Calculations on a (21$\bar{3}$0) slab of Au$_3$BaLi$_2$ (P6/mmm) with r2SCAN+rVV10 yield a WF of 2.90 eV.
Calculations on dilute-limit H incorporation in Ta$_2$MgN$_3$ (P6$_3$/mcm) with r²SCAN yield a N-site substitutional solution enthalpy of H of 1.62 eV, a N-site substitutional solution enthalpy of H at solute saturation of 2.02 eV and a ΔV per H-for-N substitution of 1.1 Å3.
Calculations on Bi$_3$Sr$_6$O$_2$ (I4/mmm) with r2SCAN+rVV10 yield a crystal density of 5.83 g/cm³, an energy relative to competing phases of 71 meV per atom, a cohesive energy per atom of 4.05 eV per atom and a D(E$_F$) of 0.47 per eV per atom.
With r²SCAN, we obtain for a (111) slab of CrFe$_2$Ge (Fm$\bar{3}$m) a γ$_{surf}$ of 2.11 J m⁻².
With r2SCAN+rVV10, we obtain for GaBi$_3$O$_6$ (Cmc2$_1$) a magnetic moment of 0.00 μB/atom.
Measurements on FeSi2 (Cmce) find a Young's modulus of 205 GPa. Calculations on linzhiite (FeSi$_2$) with r²SCAN yield a G-modulus of 140 GPa and a Young's modulus of elasticity of 340 GPa.
Calculations on InMg$_2$AgS$_4$ (Cm) with the study of doping limits (r2SCAN+rVV10, against HSE06's band edges) yield an n-type doping limit below the CBM of 0.47 eV, a p-type Fermi-level pinning energy above the valence-band maximum of 0.40 eV and a higher of the two doping limits, each measured into the gap from its band edge of 0.47 eV.
Experimentally, ZnCu2SiTe4 (I-42m) has a band gap of 1.47 eV (tetragonal). With HSE06, we obtain for stannite ZnCu$_2$SiTe$_4$ a computed energy gap of 1.03 eV.
With r²SCAN, we obtain for Ti$_5$Na$_4$O$_{12}$ (P$\bar{3}$) a G-modulus of 68 GPa and a Young's modulus of elasticity of 178 GPa.
With r2SCAN+rVV10, we obtain for AgCdGaTe3 (Cc) a volume of 31.6 Å³ per atom.
Calculations on a (112) slab of MgLi$_2$GeTe$_4$ (I$\bar{4}$) with r²SCAN yield a γ$_{surf}$ of 0.40 J m⁻².
With r²SCAN, we obtain for a (110) slab of chalcopyrite CaGeN$_2$ an ionization potential of 4.59 eV.
Calculations on In$_2$CaSb$_2$ (P6$_3$/mmc) with r2SCAN+rVV10 yield a magnetic moment of 0.00 μB/atom.
With r2SCAN+rVV10, we obtain for Ti$_7$Zr$_5$O$_{24}$ (Pc) a bulk modulus of 193 GPa.
Calculations on a (211) slab of WTa$_2$B$_2$ (P4/mbm) with r²SCAN yield a WF of 4.25 eV.
With r²SCAN, we obtain for Bi$_6$Rh$_7$Ca$_4$ (Im$\bar{3}$m) a volume of 21.1 Å³ per atom.